{"compound": "a free-standing (001) film of 6 cation layers cut from tetragonal (P42/nmc) Hf0.5Zr0.5O2", "system": "indexed on a 3.6 × 3.6 × 5.2 Å cell, Hf and Zr in alternate planes, with 4 H2O taken up on each face per 26 Å² cell", "method": "LDA on r²SCAN+rVV10 geometries", "remark": "not checked against measurements; the film left that phase as it relaxed, and what it became depends on the search", "surface excess energy per unit area relative to the parent crystal and gaseous H2O at 0 K, averaged over both sides [J m-2]": -1.986, "E_form from bulk monoclinic P21/c and free molecular H2O at 0 K [meV per cation]": -445.2}
{"compound": "freestanding ZrO2 membrane with (101) faces and 8 cation layers, derived from the polar oIII polymorph (Pca2_1)", "system": "c-axis polarization, substitution of 2 F for one O on both sides of the slab (2 per side, cell area 37 Å²)", "method": "PBEsol on r²SCAN+rVV10 geometries", "remark": "not checked against measurements; includes the effect of the field from its faces' net charge; it may have no barrier to the lower form; only metastable", "surface excess energy per unit area, averaged over the top and bottom surfaces and referenced to the crystal and free HF and H2O at 0 K [J m-2]": -0.205, "ΔE vs. bulk m-phase (P21/c) and free HF and H2O at 0 K [meV per cation]": -7.1, "reaction energy relative to the bare film per O replaced by 2 F, consuming HF and releasing H2O (negative if favorable) [eV]": -2.302}
{"compound": "freestanding HfO2 membrane with (001) faces and 7 cation layers, derived from the polar oIII polymorph (Pca2_1)", "system": "polar axis ∥ c, adsorbate-free, P+ and P− faces refer to the as-cut slab", "method": "one-shot HSE06 on r²SCAN+rVV10 orbitals and geometries", "remark": "not checked against measurements; the film left that phase as it relaxed, and what it became depends on the search", "surface excess energy per unit area relative to the parent crystal, averaged over both sides [J m-2]": 1.449, "energy above the bulk monoclinic (P21/c) polymorph [meV per cation]": 410.3}